Computed values

r²SCAN gives tetragonal Mn1 Nb2 (space group I4/mmm) a bulk modulus of 209 GPa.
MACE-MPA-0 (machine-learned potential) predicts that Sr2ZrTaO6 (space group Fm-3m) has a bulk modulus of 160 GPa.
r²SCAN gives triclinic Au3 O6 Sc1 (space group P1̄) a bulk modulus of 117 GPa.
GGA-PBEsol predicts that tetragonal Be1 Mg3 N2 O1 (space group P4/mmm) has a bulk modulus of 131 GPa.